Simulation summary

second transition state in the aqueous cleavage of the Sn-N bond of Sn(OH)3-NHSn(OH)3 (a cluster model of the oxidised surface of a nitride of Sn) by HF with H3O⁺, 3 further explicit waters, etchant at 1 mol/L, its parts already together, a path on which the metal first binds the new group; at this point: Sn-N breaks by ωB97M-V/SMD//B3LYP-D4 => Wiberg bond index of the Sn–N bond to the leaving group 0.06, partial charge on the central Sn from IAO population analysis 2.02 e, net atomic charge of the leaving N from IAO population analysis -0.98 e
the intermediate in the aqueous cleavage of the Sn-N bond of Sn(OH)3-NHSn(OH)3 (a cluster model of the oxidised surface of a nitride of Sn) by HCl, 3 further explicit waters, etchant at 1 mol/L, its parts already together, a path on which the metal first binds the new group; at this point: with the bond whole and a new group other than water on the metal by ωB97M-V/SMD//B3LYP-D4 => Wiberg bond index of the Sn–N bond to the leaving group 0.42, partial charge on the central Sn from IAO population analysis 1.81 e, net atomic charge of the leaving N from IAO population analysis -0.95 e, WBI(Sn–Cl, new bond) 0.63